First-principles data

bare Si(100), with buckled dimers (p(2×2)), one impact of a neutral 50 eV Ar atom, incident at 55° from the normal, on a line that passes 1.52 Å from Si 0.7 Å below the top and 1.34 Å from Si 1.4 Å below the top, slab at 0 K, at the moment of the greatest force on the projectile; PBEsol on r²SCAN geometries (remark: not checked against measurements; one trajectory, not a mean); E$_{pot}$ relative to the resting slab plus the isolated projectile: 21.01 eV
paratellurite (TeO$_{2}$), Sr-for-Te substitution, Δμ$_{i}$ = 0 for all elements, relative to the elemental phases; HSE (remark: not checked against measurements); defect formation enthalpy with the Fermi energy at midgap: -4.57 eV; stable charge state q at midgap E$_{F}$: -2 e; defect formation energy at the valence band maximum (q = -2): -0.37 eV
ordered Hf$_{0.5}$Zr$_{0.5}$O$_{2}$ in No. 7, complex formed by an O-site vacancy and a La-for-Hf substitution, polar orthorhombic phase, Hf and Zr in alternate (001) planes, charge -2, spin 1/2, on the O site with 2 Hf and 1 Zr at a mean 2.11 Å, about C1 symmetry, nucleus: O with 2 Zr at 2.04 to 2.12 Å and 1 Hf at 2.07 Å, 6.22 Å from the atom with the most spin; HSE; PAW-sphere p spin population of the atom: 0.009 electrons
hydroxylated m-HfO$_{2}$($\bar{1}$11) with 2.3 terminal and 2.3 bridging OH groups per nm², band of the Hf-N stretch of NH bonded to C and Hf (mixed with the skeletal bend at C bonded to two C and N; skeletal bend at Hf bonded to N and six O; the lower in wavenumber of 2 such; one mode per cell) at the reacting site after the step OH* + aniline → NHPh* + H2O, cell area 1.3 nm²; r²SCAN+rVV10 (remark: the product may have lower forms; less sure, as it couples to atoms that were held); share of the assigned vibration in the band: 28 %
fivefold-coordinated site on ScF$_{3}$(100), ligand transfer F* + Al(C2H5)3 → C2H5* + AlF(C2H5)2, which hands C2H5 to a top Sc atom (originally bonded to 5 F), 1.62 nm² surface cell; ωB97M-V//r²SCAN+rVV10 (remark: not checked against measurements; the product has a lower form); energy of the separated products relative to the separated reactants: 1.20 eV; ΔE$_{des}$ of the gaseous product: 2.26 eV
indium diffusing along a symmetric Σ3 (111)[1$\bar{1}$0] tilt boundary in FCC copper; GGA-PBEsol (remark: the same calculation in r2SCAN missed its lab check); energy of substitutional In above the most favourable In configuration there: 0.00 eV; ΔE(In_Cu–V_Cu) vs. the lowest-energy In configuration there: 0.95 eV
interstitial H near the interface of HfSiO4 on Si(001), 3.7 Å into the Si from interface 1, the upper (001) face of Si against HfSiO4, bonded to 2 Si at charge +1, bonded to 1 Si at charge -1; HISS (remark: one site in one model; shallow levels aren't counted; its depth differs with its charge); q(E$_{F}$ = E$_{VBM}$), Si: 1 e; equilibrium defect charge for the Fermi level at E$_{C}$ of Si: -1 e
V_O with NH added, near the amorphous HfO$_{2}$/amorphous SiO$_{2}$ interface, depth in a-HfO$_{2}$ = 1.2 Å, relative to interface 1; HSE (remark: one site in one model; shallow levels aren't counted; the passivant doesn't stay bonded at the defect; includes a wider rearrangement of the stack; a more oxidized form may be more stable; its depth differs with its charge); equilibrium charge state for E$_{F}$ = E$_{VBM}$ of a-HfO$_{2}$: 6 e; equilibrium defect charge in the n-type limit, E$_{F}$ = E$_{C}$ of amorphous HfO$_{2}$: 0.00 e
bimolecular gas-phase insertion step SiF$_{2}$ + ReCl$_{5}$ → Re(SiClF$_{2}$)Cl$_{4}$; collision theory for hard spheres 5 Å across (remark: not checked against measurements; no saddle was found, and the real rate may be far lower; may be far slower at low pressure; a second search found a slower path, over a saddle); upper-bound log₁₀[k$_{∞}$(100 °C)/(cm³ molec⁻¹ s⁻¹)]: -9.5; upper-bound log₁₀[k$_{∞}$(200 °C)/(cm³ molec⁻¹ s⁻¹)]: -9.5; upper-bound log₁₀[k$_{∞}$(300 °C)/(cm³ molec⁻¹ s⁻¹)]: -9.4; upper-bound log₁₀[k$_{∞}$(400 °C)/(cm³ molec⁻¹ s⁻¹)]: -9.4
NbI$_{5}$ on Si-terminated NbSi$_{2}$(10$\bar{1}$2) with a preadsorbed N(CH$_{3}$)$_{2}$ density of 3.3 × 10¹⁴ cm⁻², surface cell area 1.53 nm²; RPBE//rev-vdW-DF2 (remark: the same calculation in rev-vdW-DF2 missed its lab check on clean surfaces; the search may have missed a lower arrangement of the layer); adsorption energy (negative values indicate binding): 0.82 eV
bare bixbyite-type In$_{2}$O$_{3}$(111), ligand transfer O* + SOF2 → O-SOF* + F*, which hands F to a top In atom (originally bonded to 5 O), 1.78 nm² surface cell; transition-state theory on rev-vdW-DF2//r²SCAN+rVV10 (remark: not checked against measurements; a higher saddle may lie on the way; a ligand has nearly transferred in the adsorbed state); common logarithm of the elementary-step rate constant in s⁻¹ at 150 °C, referenced to the adsorbed state: 2.9; common logarithm of the elementary-step rate constant in s⁻¹ at 250 °C, referenced to the adsorbed state: 4.9; common logarithm of the elementary-step rate constant in s⁻¹ at 350 °C, referenced to the adsorbed state: 6.3
amorphous In-Ga-O with In:Ga = 1:1, Ga atom (bonded to 4 O at 1.79 to 1.89 Å) (the higher in coupling of 2 such), pristine structure from quench run 5; r²SCAN (remark: such values missed their lab check; a learned potential made the glass); ⁷¹Ga quadrupolar coupling constant C_Q: -15.6 MHz; EFG asymmetry parameter η: 0.77
reaction TiCpCl3(g) + 2 SiH3CH3(g) → TiSi2(s) + CpH(g) + 2 CH4(g) + 3 HCl(g); rev-vdW-DF2 (remark: this method missed its lab check, putting depositions too far uphill); ΔE$_{rxn}$ (electronic): 2.29 eV; Gibbs free energy of reaction at 200 °C and 1 bar partial pressure of each gas: 0.70 eV; Gibbs free energy of reaction at 300 °C and 1 bar partial pressure of each gas: 0.36 eV; Gibbs free energy of reaction at 400 °C and 1 bar partial pressure of each gas: 0.03 eV
Ge at the coincidence interface of Mo(110) with Ta-terminated WC-type TaN(0001), one solute atom per 1.05 nm², matched at 15:14 surface cells, rotated by 0.4°, TaN strained by 1.4% and -0.7%; r²SCAN (remark: not checked against measurements; an idealized interface, with no sites tried inside the TaN); segregation energy at the preferred site with respect to the substitutional position in bulk Mo (negative = exothermic): -0.47 eV
bilayer of α-In$_{2}$Se$_{3}$-type In$_{2}$Te$_{3}$ (fourfold side up) on α-In$_{2}$Se$_{3}$-type In$_{2}$Te$_{3}$ (fourfold side down) sliding from AbBcA BaCcB to AbBcA CbAaC stacking, atomic planes listed from the bottom, A/B/C for anions and a/b/c for cations; r²SCAN+rVV10 (remark: not checked against measurements; a layer's own planes slip at some shifts, so it may keep its form only by symmetry); shear DW energy (FK model): 0.700 eV/nm; tensile domain-wall energy per unit length in the FK model: 1.264 eV/nm; domain wall width w$_{tensile}$ (FK model): 6.02 nm
α-quartz SiO$_{2}$ in No. 154, complex formed by a S-for-O substitution and an Al-for-Si substitution, charge +2, spin 1/2, about C1 symmetry, nucleus: O with 2 Si at 1.62 to 1.63 Å, 2.85 Å from the atom with the most spin; HSE; PAW-sphere p spin population of the atom: 0.019 electrons
H-terminated Ge(111) (one H per surface Ge atom), etch step (*Ge)GeH3 → *GeH + GeH2(g) (GeH2 leaving), 1.25 nm² surface cell; HSE06-D3(BJ)//r²SCAN+rVV10 (remark: its k-points omit Γ, so the gap may be too wide); calculated electronic band gap of the thin slab prior to the step, with surface states included: 1.82 eV; highest occupied orbital energy of the initial slab on the absolute vacuum scale: -4.86 eV; lowest unoccupied level of the slab relative to the vacuum level before reaction: -3.04 eV; calculated post-step slab gap (thin slab, incl. surface states, free of gaseous products): 1.82 eV; top of the slab's occupied states relative to vacuum at the end of the step, with any evolved gas removed: -4.87 eV; lowest unoccupied eigenvalue of the reacted slab, referenced to the vacuum level, with no gas-phase products present: -3.06 eV
beta-Ga2O3 in C2/m, F on O's site next to Ti on Ga's site, charge +1, spin 1/2, on the O site with 3 Ga at a mean 1.91 Å and the Ga site with 6 O at a mean 2.00 Å, about C1 symmetry, nucleus: Ti with 5 O at 1.95 to 2.14 Å and 1 F at 2.14 Å, part of the defect and with the most spin; DD-PBE0 on HSE06 geometries; Voronoi spin population of the atom: 0.908 electrons
amorphous Al$_{2}$O$_{3}$/amorphous InGaZnO$_{4}$ heterostructure, Ga atom (bonded to 4 O at 1.82 to 1.90 Å; 3.4 Å from the defect's centre; 1.2 Å into the amorphous InGaZnO4 from the interface) at an O vacancy with added H (charge +3; 0.4 Å into the amorphous InGaZnO4 from the interface) in a stack; HSE (remark: one small model of the interface; includes a wider rearrangement of the stack; an unsure alignment; atoms move off their sites; the passivant doesn't stay bonded at the defect); ground-state IAO charge of Ga: 1.09 e
(110) surface of rutile SnO$_{2}$, bare before adsorption, with 9.3 H per square nanometre, 1.29 nm² surface cell; r²SCAN+rVV10 (remark: a rebuilt layer, which a real surface needn't reach; sensitive to the slab's thickness); initial mean Bader charge of surface O later bonded to 1 added H: -1.25 e; average Bader charge on surface O atoms with 1 added H, after surface modification: -1.27 e; mean O–Sn back-bond length before modification, for back bonds that stay intact, surface O bonded to 1 of the added H: 2.019 Å; d$_{bb}$(O–Sn), mean over intact back bonds, after modification, surface O bonded to 1 added H: 2.133 Å
amorphous oxide with a metal composition of In:Ga:Zn = 2:3:1, O atom (neighbours Ga at 1.84 Å (which has 5 O), Ga at 1.84 Å (4 O)), pristine, quenched model 7, 1 eV broadening, energies calibrated against the measured ZnO peak; r²SCAN with a full core hole (remark: not checked against measurements; a learned potential made the glass); O K-edge absorption intensity at the top of peak 1 of 4 (as a cross section): 1.19 Mb; X-ray absorption cross-section σ at the 2nd of 4 O K-edge peaks: 0.85 Mb; O K-edge absorption cross section at the 3rd of 4 peaks: 0.54 Mb; σ$_{abs}$ at the 4th of 4 O K-edge maxima: 0.46 Mb
hydrogen-passivated Si$_{0.5}$Ge$_{0.5}$(100)-2×1 surface with a single H bonded to every dimer atom, etch step (*Ge)(*Si)(*SiH)Ge(OH) + H2O(g) → (*Ge)(*SiH)Ge(OH)2 + *SiH (H2O breaking the Ge-Si back bond), Ge centre, starting bond lengths Ge–O 1.81 Å, Ge–Si 2.40 Å, Ge–Si 2.48 Å, Ge–Ge 2.45 Å, 2.40 Å bond cleaved, surface area per cell 1.22 nm²; r²SCAN+rVV10 (remark: one random arrangement of the alloy); out-of-plane dipole change per cell at the transition state (relative to the surface before reaction, positive outwards): 0.17 e Å; charge q on the reacting Si at the TS geometry by Hirshfeld partitioning: -0.08 e; charge q on the reacting Ge at the TS geometry by Hirshfeld partitioning: 0.29 e; charge q on the reacting O at the TS geometry by Hirshfeld partitioning: -0.19 e; charge q on the reacting H at the TS geometry by Hirshfeld partitioning: 0.04 e; outward supercell dipole with surface-bound products minus that of the starting surface: 0.04 e Å
amorphous oxide with a metal composition of In:Ga:Zn = 3:2:1, O vacancy (charge +1; the missing O was bonded to 2 In and 2 Ga; nearest metals In at 2.1 Å, Ga at 2.3 Å, In at 2.3 Å, Ga at 2.4 Å and In at 3.0 Å); HSE (remark: not checked against measurements; a learned potential made the glass; it may ionize in a larger cell); energy relative to the average of the two neighboring charge states (positive if this form is never stable): 0.33 eV
amorphous InGaZnO4 of low density (5.24 g/cm³), Ga atom (neighbours O at 1.81, 1.81, 1.86 and 1.88 Å; nearest metal Zn at 2.79 Å; 2.4 Å from the defect) at interstitial H (charge +1; as a hydroxyl; nearest metals Ga at 2.4 Å, In at 2.6 Å, Zn at 2.7 Å, Ga at 2.9 Å and Zn at 3.4 Å); r²SCAN (remark: not checked against measurements; a learned potential made the glass; without the cell's charged background, about 0.2 eV higher per unit of positive charge; with the core hole its sign may differ); initial-state Ga 1s core-level binding energy shift relative to the Ga average in the defect-free film: 0.41 eV; Ga 1s binding energy shift in the initial-state approximation, relative to the same atom without the defect: 0.66 eV
amorphous Ga-Zn-O with Ga:Zn = 1:5, 12 O atoms (those within 4 Å of the defect) at an O vacancy holding one H (charge +1; as H on metal; the missing O was bonded to 1 Ga and 2 Zn; nearest metals Zn at 1.7 Å, Zn at 1.9 Å, Ga at 2.4 Å, Zn at 2.8 Å and Zn at 2.8 Å); r²SCAN (remark: not checked against measurements; a learned potential made the glass; without the cell's charged background, about 0.2 eV higher per unit of positive charge); average initial-state O 1s core-level binding energy shift relative to the same atoms in the defect-free structure: 0.16 eV
interstitial O in amorphous Ga-Zn oxide (Ga:Zn = 5:1), at a site where it rests at charge 0 as a peroxide ion, with O bonded to Ga at 1.98 Å, Zn at 2.02 Å, and O bonded to Ga at 1.89 Å, Zn at 2.06 Å, Fermi level at the conduction band minimum, against ½O2; DD-PBE0 (remark: a learned potential made the glass; not checked against measurements, and a related check on crystals missed; one site in one model; includes a lasting rearrangement of the glass); E^f (q = 0): 0.83 eV
short-circuited TiN(111)/Pca2_1-Hf$_{0.5}$Zr$_{0.5}$O$_{2}$(001)/TiN(111) heterostructure with each electrode terminated by its Ti plane, 8 cation planes thick, ordered alloy, rock-salt TiN strained to fit the film, single domain, polarization counted from cubic fluorite, with Si in place of all the outermost cations at its top interface; r²SCAN+rVV10 (remark: not checked against measurements; an interface reacted; such voltages were far off in lab checks, mostly with the wrong sign); built-in potential difference at zero D field (electron SBH, top minus bottom): 0.46 V
reaction Mo(CH2CHCH2)Cp(CO)2* + O* → Mo(cyclo[CCHCHCHCH])(CH2CHCH2)(CO)2* + OH* on Mo(321) precovered with 10.8 O per nm², surface cell area 1.67 nm²; r²SCAN+rVV10//rev-vdW-DF2 (remark: the same calculation in rev-vdW-DF2 missed its lab check on clean surfaces' barriers; an adsorbed state may be short-lived; it may split as it lands); barrier height from the separately adsorbed reactants: 1.86 eV
polar orthorhombic (Pca21) Hf0.5Zr0.5O2 with Gd on 6.25% of the cation sites, Si on 3.12% of the cation sites and compensating vacancies on 1.56% of the O sites, stress-free, one quasi-random Zr15Hf14Gd2SiO63 cell, single domain, axis 1 the long one and 3 along the polarization as counted from fluorite; HSE (remark: not checked against measurements); elastic tensor component C$_{44}$: 77 GPa; elastic tensor component C$_{55}$: 64 GPa; elastic tensor component C$_{66}$: 103 GPa
adsorbate-free Ti (0001) facet, adsorbed product of the step NH3 → NH2* + H* (NH3 dissociates at a bond to H), surface coverage 0.84 nm⁻²; r²SCAN on r²SCAN+rVV10 geometries (remark: the product may have lower forms); post-adsorption work function φ: 4.20 eV
gas-phase conversion of Rh(CH$_{2}$CHCH$_{2}$)(CO)$_{2}$ to Rh(CH$_{3}$S)(CO)$_{2}$ via protonolysis by CH$_{3}$SH with release of CH$_{3}$CHCH$_{2}$; r²SCAN-D4//ωB97X-D3(BJ) (remark: the same calculation in ωB97M-V missed its lab check on transition metals' reaction enthalpies); enthalpy change of the reaction at 298 K: 31.6 kJ/mol
amorphous In-Ga-O with In:Ga = 1:5, O atom (bonded to 3 Ga; 2.70 Å from the defect) at an O vacancy holding one H (charge -1; as H on metal; the missing O was bonded to 3 Ga; nearest metals Ga at 1.9 Å, Ga at 2.1 Å, Ga at 2.2 Å, Ga at 3.2 Å and Ga at 3.3 Å); r²SCAN (remark: not checked against measurements; a learned potential made the glass; metals trap two of the electrons, and in HSE06 such forms are almost never as stable as charge +1; without the cell's charged background, about 0.2 eV higher per unit of positive charge; with the core hole its sign may differ); initial-state O 1s core-level binding energy shift relative to the O average in the defect-free film: -0.10 eV; O 1s binding energy shift in the initial-state approximation, relative to the same atom without the defect: 0.19 eV